Calculated properties

1. BaCu₉Ge₄ in I4/mcm: r2SCAN imaginary part of the dielectric constant due to interband transitions at 0.5 eV 40, imaginary part of the dielectric constant due to interband transitions at 0.75 eV 46, imaginary part of the dielectric constant due to interband transitions at 1 eV 55, imaginary part of the dielectric constant due to interband transitions at 1.25 eV 42, imaginary part of the dielectric constant due to interband transitions at 1.5 eV 34, imaginary part of the dielectric constant due to interband transitions at 2 eV 29
2. antiperovskite CCe₃In: r2SCAN imaginary part of the dielectric constant due to interband transitions at 0.5 eV 20, imaginary part of the dielectric constant due to interband transitions at 0.75 eV 45, imaginary part of the dielectric constant due to interband transitions at 1 eV 40, imaginary part of the dielectric constant due to interband transitions at 1.25 eV 26, imaginary part of the dielectric constant due to interband transitions at 1.5 eV 22, imaginary part of the dielectric constant due to interband transitions at 2 eV 17
3. Pt2TiGa in Pmmn: r2SCAN imaginary part of the dielectric constant due to interband transitions at 0.5 eV 46, imaginary part of the dielectric constant due to interband transitions at 0.75 eV 28, imaginary part of the dielectric constant due to interband transitions at 1 eV 31, imaginary part of the dielectric constant due to interband transitions at 1.25 eV 27, imaginary part of the dielectric constant due to interband transitions at 1.5 eV 25, imaginary part of the dielectric constant due to interband transitions at 2 eV 22
4. Ag6AuGe in Amm2: r2SCAN imaginary part of the dielectric constant due to interband transitions at 3 eV 5.2, imaginary part of the dielectric constant due to interband transitions at 5 eV 4.7
5. Ba6O3NF2 in C2/m: r2SCAN imaginary part of the dielectric constant due to interband transitions at 0.5 eV 1.6, imaginary part of the dielectric constant due to interband transitions at 0.75 eV 0.49, imaginary part of the dielectric constant due to interband transitions at 1 eV 0.23, imaginary part of the dielectric constant due to interband transitions at 1.25 eV 0.16, imaginary part of the dielectric constant due to interband transitions at 1.5 eV 0.21, imaginary part of the dielectric constant due to interband transitions at 2 eV 0.84
6. MnP-type RhSb: r2SCAN imaginary part of the dielectric constant due to interband transitions at 3 eV 14, imaginary part of the dielectric constant due to interband transitions at 5 eV 14
7. Ga₂In₃Mg₄ in C2/m: r2SCAN imaginary part of the dielectric constant due to interband transitions at 3 eV 10, imaginary part of the dielectric constant due to interband transitions at 5 eV 2.0
8. CsCl-type PuRu in Pm-3m: r2SCAN imaginary part of the dielectric constant due to interband transitions at 0.5 eV 45, imaginary part of the dielectric constant due to interband transitions at 0.75 eV 40, imaginary part of the dielectric constant due to interband transitions at 1 eV 70, imaginary part of the dielectric constant due to interband transitions at 1.25 eV 48, imaginary part of the dielectric constant due to interband transitions at 1.5 eV 37, imaginary part of the dielectric constant due to interband transitions at 2 eV 21
9. Ag₂In₇La₃ in R-3m: r2SCAN imaginary part of the dielectric constant due to interband transitions at 0.5 eV 43, imaginary part of the dielectric constant due to interband transitions at 0.75 eV 38, imaginary part of the dielectric constant due to interband transitions at 1 eV 42, imaginary part of the dielectric constant due to interband transitions at 1.25 eV 43, imaginary part of the dielectric constant due to interband transitions at 1.5 eV 36, imaginary part of the dielectric constant due to interband transitions at 2 eV 28
10. BiO₆PdSn in P-31c: r2SCAN imaginary part of the dielectric constant due to interband transitions at 0.5 eV 0.72, imaginary part of the dielectric constant due to interband transitions at 0.75 eV 1.6, imaginary part of the dielectric constant due to interband transitions at 1 eV 6.4, imaginary part of the dielectric constant due to interband transitions at 1.25 eV 4.1, imaginary part of the dielectric constant due to interband transitions at 1.5 eV 3.5, imaginary part of the dielectric constant due to interband transitions at 2 eV 4.7
11. ZnGaAl5 in P4/mmm: r2SCAN imaginary part of the dielectric constant due to interband transitions at 0.5 eV 154, imaginary part of the dielectric constant due to interband transitions at 0.75 eV 95, imaginary part of the dielectric constant due to interband transitions at 1 eV 45, imaginary part of the dielectric constant due to interband transitions at 1.25 eV 34, imaginary part of the dielectric constant due to interband transitions at 1.5 eV 31, imaginary part of the dielectric constant due to interband transitions at 2 eV 33
12. MoNiTi₂ in P4/mmm: r2SCAN imaginary part of the dielectric constant due to interband transitions at 0.5 eV 70, imaginary part of the dielectric constant due to interband transitions at 0.75 eV 49, imaginary part of the dielectric constant due to interband transitions at 1 eV 40, imaginary part of the dielectric constant due to interband transitions at 1.25 eV 36, imaginary part of the dielectric constant due to interband transitions at 1.5 eV 32, imaginary part of the dielectric constant due to interband transitions at 2 eV 36